According to DFT (PBE), dihafnium nitride (Hf<sub>2</sub>N) [P4<sub>2</sub>/mnm] (under uniaxial strain of +2% in the [001] direction) has an avg. transverse strain ε<sub>T</sub> of -0.433 %.
According to r2SCAN meta-GGA, CrTiCSi [R3m] (under uniaxial strain of -3% in the [0001] direction) has an avg. transverse strain ε<sub>T</sub> of 1.151 %.